The neutral point defect V_Au (site 1 of 4) in La3Au8Al3 (space group #2) (28-atom supercell) was studied in DFT (r2SCAN), where its D(E) averaged from about 0.4 eV below to about 0.4 eV above EF equals 0.514 states/eV per atom.